Vanadium (V, which isn't a vacancy) on Si's site next to interstitial C in 4H-SiC (P63mc) (4H polytype, charge +2, Cs symmetry, local vibrational mode: the 2nd highest of 3 found about its light atoms, mostly of atoms other than the defect's C, in a phonon gap) was studied in RPBE at r²SCAN's lattice (remark: its lab check passed, but had no case like this; further local modes may be missing), where its ν_harm equals 715 1/cm.

Ta on Ga's site in zinc-blende GaSb (F-43m) (neutral, 2 unpaired electrons) was studied in DFT (r2SCAN), where its isotropic on-site force constant of Ta equals 13.0 eV/Å².

2H-MoS2 (P63/mmc) with Ti on 4.17% of the Mo sites (7.7×10²⁰ cm⁻³) (bulk layered crystal, periodic array of neutral dopants, at the undoped r2SCAN+rVV10 lattice, no spin-orbit coupling) was studied in LAK on r²SCAN+rVV10 geometries (remark: not checked against measurements; its carriers just fill a band of the ordered array, and might be free in a random alloy), where its calculated bandgap shift upon doping, measured between the host-like band edges equals -0.096 eV.

Within HISS, V_O near the orthorhombic Hf0.5Zr0.5O2(100)/amorphous Al2O3 interface (interface 2, depth 1.0 Å into a-Al2O3, CN(Al) = 2, CN(Zr) = 1) (remark: one site in one model; shallow levels aren't counted; a lower structure may be missing) is found to have an equilibrium defect charge state for EF at the orthorhombic Hf0.5Zr0.5O2 VBM of 2 e and a thermodynamically stable charge state at EF = E_CBM of orthorhombic Hf0.5Zr0.5O2 of 0.00 e.

Within PBEsol on r²SCAN+rVV10 geometries, a wurtzite-phase Al0.67Sc0.33N (0001) layer between two grounded Ti-terminated TiN (111) contacts (8 cation planes thick, ordered alloy with zigzag chains of the rarer cation, rock-salt TiN strained to fit the film, abrupt single-domain model, with 1/3 N removed and 1/3 O added for each outermost cation at its top interface, at the bottom electrode) (remark: the same calculation in r2SCAN+rVV10 missed its lab check; the electrode is strained by up to 5.6%; a band edge may be pinned at the Fermi level; includes any change in the interface's bonding) is found to have a ΔΦB for electrons (P away from electrode − P toward electrode) of -1.06 eV.

A magnesium-vacancy complex (V(C)–Mg(C)) in C (Fd-3m) (charge +1, spin 3/2, about C2h symmetry, nucleus: C with 4 C at 1.53 to 1.54 Å, 2.41 Å from the atom with the most spin, mean of 4 alike) was studied in r²SCAN on HSE06 geometries (remark: a state with opposed spins is lower; the ground state is unsure; in a test radical the isotropic part was over 25% off the all-electron value), where its A_iso(¹³C) equals 9.52 MHz and its dipolar part of the ¹³C hyperfine interaction, (A∥ − A_iso)/2 equals 1.88 MHz.

The band of the symmetric Mo-O stretch of O bonded to Mo (one mode per cell) at the reacting site after the step N-H* + MoO2Cl2 → N-MoO2Cl* + HCl on NH-terminated TiN(111), with NH occupying all the next-layer N sites (simulation cell of 0.9 nm²) was studied in DFT (PBEsol) (remark: an idealized termination; the product may have lower forms), where its average length of the stretching bonds equals 1.717 angstrom.

One I atom captured by the Ru monovacancy in AlRu (Pm-3m) (I coordinated by 7 Ru and 7 Al, one Al displaced from its site onto the Ru sublattice, vacancy formation energy included, I from HI with H2 as by-product, removed Ru referenced to elemental Ru) was studied in r²SCAN+rVV10 on rescaled r²SCAN geometries (remark: not checked against measurements), where its solution energy E_sol excluding zero-point energy equals 3.69 eV and its E_sol incl. r2SCAN ZPE equals 3.72 eV.

Within r²SCAN+rVV10, a ruthenium atom occupying a germanium lattice site (Ru(Ge)) in cristobalite-like GeSe2 (I-42d) (remark: the spin is unsure; a lower state may be missing) is found to have a number of unpaired electrons per defect of charge -1 of 1 and a μ_Ru in the PAW sphere at defect charge state q = -1 of 0.59 μB.

Within DFT (LDA), ZrO2 with the monoclinic P21/c structure and dual cation substitution by Ca (6.25%) and Ta (12.5%) (fully relaxed, single Zr26Ta4Ca2O64 SQS) (remark: not checked against measurements) is found to have an ε∞ (mean) of 5.31.

Within DFT (r2SCAN), a Ga atom (with a share of the trapped electrons; neighbours O at 1.85, 2.00 and 2.00 Å; nearest metal Ga at 2.47 Å; 1.76 Å from the defect) at an O vacancy with one H 3.5 Å away (charge -1; as H on metal; the missing O was bonded to 2 Ga and 1 Zn; the metals nearest to the vacant site are Ga at 1.3 Å, Ga at 1.8 Å, Zn at 2.1 Å, Ga at 3.2 Å and Ga at 3.5 Å) in amorphous Ga-Zn-O with Ga:Zn = 2:1 (remark: a learned potential made the glass; metals trap two of the electrons) is found to have an increase in s-electron count within the atomic sphere relative to the same atom without the defect of 0.13.

Within DFT (r2SCAN), an O atom (bonded to 3 In and 1 Ga; 3.48 Å from the defect) at an O vacancy holding one H (charge -1; as H on metal; the missing O was bonded to 1 In, 2 Ga and 1 Zn; nearest metals Zn at 2.1 Å, In at 2.2 Å, Ga at 2.2 Å, Ga at 2.8 Å and Zn at 3.1 Å) in amorphous phase of In-Ga-Zn-O with 1:4:1 cation stoichiometry (remark: such values missed their lab check; a learned potential made the glass; it may ionize in a larger cell; metals trap two of the electrons, and in HSE06 such forms are almost never as stable as charge +1) is found to have an oxygen-17 quadrupolar coupling C_Q of 3.01 MHz and an asymmetry parameter η of the electric field gradient tensor of 0.14.